{"compound": "TiZrN2", "space_group": "No. 123", "method": "PBEsol", "remark": "doubtful: it includes the strain energy of another functional's geometry", "energy per atom referenced to the P-6m2 structure [meV per atom]": -50.05}
{"compound": "CaSrO2", "space_group": "No. 62", "method": "r2SCAN+D3(BJ)", "remark": "doubtful: it includes the strain energy of another functional's geometry", "energy per atom referenced to the P-6m2 structure [meV per atom]": -20.18}
{"compound": "B2 TiCu", "space_group": "Pm-3m", "method": "AM05", "remark": "doubtful", "energy per atom referenced to the P-6m2 structure [meV per atom]": -133.1}
{"compound": "AlInN2", "space_group": "No. 122", "method": "r2SCAN", "energy per atom referenced to the P-6m2 structure [meV per atom]": -376.1}
{"compound": "FeCo", "space_group": "No. 221", "method": "PBEsol", "remark": "doubtful", "energy per atom referenced to the P-6m2 structure [meV per atom]": -107.0}
{"compound": "ScGaN2", "space_group": "No. 115", "method": "MACE-MPA-0 (machine-learned potential)", "energy per atom referenced to the P-6m2 structure [meV per atom]": 16.38}
{"compound": "MgZnO2", "space_group": "R-3m", "method": "rSCAN", "remark": "doubtful: it includes the strain energy of another functional's geometry", "energy per atom referenced to the P-6m2 structure [meV per atom]": -10.10}
{"compound": "AlScN2", "space_group": "No. 122", "method": "PBEsol", "energy per atom referenced to the P-6m2 structure [meV per atom]": 1.17}
{"compound": "ZnCdS2", "space_group": "No. 187", "system": "initial space group Amm2", "method": "PET-OMat-S (machine-learned potential)", "energy per atom referenced to the P-6m2 structure [meV per atom]": 0.00}
{"compound": "γ-GaSe", "space_group": "R3m", "method": "rVV10", "remark": "doubtful: it includes the strain energy of another functional's geometry", "energy per atom referenced to the P-6m2 structure [meV per atom]": -0.70}
{"compound": "moissanite-6H (carborundum)", "system": "initialized in form 2 of P63mc", "method": "rVV10", "energy per atom referenced to the P-6m2 structure [meV per atom]": -1903}
{"compound": "wurtzite boron nitride", "method": "MACE-MPA-0 (machine-learned potential)", "remark": "doubtful: it includes the strain energy of another functional's geometry", "energy per atom referenced to the P-6m2 structure [meV per atom]": 86.31}
{"compound": "TlSe-type GaInSe2", "method": "r2SCAN+rVV10", "remark": "doubtful: it includes the strain energy of another functional's geometry", "energy per atom referenced to the P-6m2 structure [meV per atom]": 63.49}
{"compound": "γ-indium(II) selenide", "space_group": "No. 160", "method": "LDA", "remark": "doubtful: it includes the strain energy of another functional's geometry", "energy per atom referenced to the P-6m2 structure [meV per atom]": -0.67}
{"compound": "orthorhombic beryllium silicon nitride", "space_group": "No. 33", "method": "PBE", "energy per atom referenced to the P-6m2 structure [meV per atom]": -1086}
{"compound": "AuPt", "space_group": "No. 221", "method": "WC", "remark": "doubtful: it includes the strain energy of another functional's geometry", "energy per atom referenced to the P-6m2 structure [meV per atom]": 73.88}
{"compound": "wurtzite AlN", "space_group": "P63mc", "method": "rVV10", "energy per atom referenced to the P-6m2 structure [meV per atom]": -441.7}
{"compound": "CoPd", "space_group": "R-3m", "method": "MEAM (force field)", "energy per atom referenced to the P-6m2 structure [meV per atom]": -5.01}
{"compound": "L10 CuAu", "space_group": "No. 123", "method": "MS2", "remark": "doubtful: it includes the strain energy of another functional's geometry", "energy per atom referenced to the P-6m2 structure [meV per atom]": -101.1}
{"compound": "TaTi", "space_group": "No. 65", "method": "PBEsol", "remark": "doubtful: it includes the strain energy of another functional's geometry", "energy per atom referenced to the P-6m2 structure [meV per atom]": -97.69}
{"compound": "tin antimonide (SnSb)", "space_group": "No. 194", "method": "rSCAN", "remark": "doubtful", "energy per atom referenced to the P-6m2 structure [meV per atom]": -215.9}
{"compound": "NiCu", "space_group": "Cmmm", "method": "SevenNet-l3i5 (machine-learned potential)", "energy per atom referenced to the P-6m2 structure [meV per atom]": 33.88}